DFT results

In2GaAlS6 (R3)
functional: DFT-LDA
remark: doubtful
computed widest gap near the Fermi level: 0.930 eV
computed gap between filled and empty levels: 0.930 eV

trigonal SnSSe (P3m1), Cl_Se defect (site 2 of 3), sublattice concentration 1/12
functional: LAK
computed gap between filled and empty levels: 0.000 eV

cubic Hf3ZrN4 (Pm-3m)
functional: DFT (PBE)
density of states within about 0.4 eV of the Fermi level: 0.322 states/eV per atom
energy of mixing from HfN and ZrN in the Fm-3m structure: 0.914 meV/atom
shear modulus (Hill average): 155.1 GPa
Young's modulus (Hill average): 389.6 GPa
Poisson's ratio (Hill average): 0.256
longitudinal speed of sound in a polycrystal: 6.270 km/s

CaAl2Si2-type BaCd2As2(10-11) slab, thickness t = 13.9 Å
functional: r2SCAN+D3(BJ)-ATM
surface energy: 0.85 J/m2

rhombohedral Sr2Cl2BrI(11-20) slab (R3m), thickness t = 4.8 Å
functional: PBE+D3
remark: doubtful: it includes the strain energy of another functional's geometry
surface energy: 0.26 J/m2

cubic BaCl2(110) slab, thickness t = 12.9 Å
functional: HSEsol
computed smallest direct gap: 5.903 eV

orthorhombic WVO4 (Cmmm)
functional: DFT (PBE)
remark: not the ground state
net magnetic moment: 0.33 μB/atom

tetragonal CaCoNiAs2 (I-4m2)
functional: WC
net magnetic moment: 0.16 μB/atom

hexagonal V2STe2 (P-6m2)
functional: MACE-MPA-0 (machine-learned potential)
volume: 24.1 Å³/atom

tetragonal InGaTe5 (I-4)
functional: vdW-DF-C09
computed band gap: 0.70 eV

monoclinic AlGaV2Se8 (C2)
functional: DFT (PBEsol)
volume: 25.2 Å³/atom

orthorhombic WMoN2(100) slab (Imm2), thickness t = 7.2 Å
functional: rev-vdW-DF2
remark: doubtful: it includes the strain energy of another functional's geometry
surface energy: 2.35 J/m2

Ga3Te2Se, two-dimensional crystal
functional: revPBE
remark: doubtful: it includes the strain energy of another functional's geometry
formation energy: -0.45 eV/atom

Al2GaP3 (P3m1), Si substituting for Al (site 2 of 2), 1 in 8
functional: DFT (PBE)
computed gap between filled and empty levels: 0.000 eV

cubic YCu(110) slab (Pm-3m), thickness t = 12.1 Å
functional: DFT (PBEsol)
density of states within about 0.2 eV of the Fermi level: 0.734 states/eV per atom

SnSb2Te4, two-dimensional crystal
functional: vdW-DF
electron affinity: 4.19 eV

rhombohedral GeSb2Se2Te2 (R-3m)
functional: MACE-MPA-0 (machine-learned potential)
elastic constant C44: 10.43 GPa
Poisson's ratio (Hill average): 0.381
longitudinal speed of sound in a polycrystal: 3.083 km/s
transverse speed of sound in a polycrystal: 1.350 km/s
elastic Debye temperature: 149.9 K

Sr2AsH (P4/mmm)
functional: DFT (PBE)
volume: 27.1 Å³/atom

monoclinic WHf3S5Se3 (Pm)
functional: PBE+D3(BJ)
formation energy: -1.15 eV/atom

tetragonal SrSnP(100) slab (P4/nmm), thickness t = 6.5 Å
functional: DFT (PBEsol)
work function: 3.32 eV

tetragonal Sc2PdPtSb2 (P-4m2)
functional: DFT (PBEsol)
volume: 20.9 Å³/atom

monoclinic GePbSi2C3Sn (Pm)
functional: DFT-LDA
density of states within about 0.4 eV of the Fermi level: 0.054 states/eV per atom
energy of mixing from GeSi3C3Sn and GePb3C3Sn in the Pmm2 structure: 62.51 meV/atom

Y3LuO6 (Cm)
functional: MACE-MPA-0 (machine-learned potential)
volume: 13.6 Å³/atom

monoclinic Sb4Se3Te3 (C2/m)
functional: DFT (PBEsol)
shortest distance between two atoms: 2.792 Å